DFT results

1. In2GaSb3 (space group No. 156), (11-20) face, 6.8 Å thick: AM05 (remark: doubtful: it includes the strain energy of another functional's geometry) surface energy per unit area 0.44 J/m²